Simulation summary

amorphous InGaZnO4 cooled from the melt at 270 K/ps, O atom (bonded to 2 Ga and 2 Zn; 3.85 Å from the defect) at interstitial H (charge +1; as a hydroxyl; nearest metals Ga at 2.3 Å, Zn at 2.5 Å, Zn at 2.6 Å, Ga at 2.6 Å and Zn at 2.8 Å) by r2SCAN (remark: not checked against measurements; a learned potential made the glass; includes a lasting rearrangement of the glass; without the cell's charged background, about 0.2 eV higher per unit of positive charge; with the core hole its sign may differ) => initial-state O 1s core-level binding energy shift relative to the O average in the defect-free film 0.94 eV, O 1s binding energy shift in the initial-state approximation, relative to the same atom without the defect 0.12 eV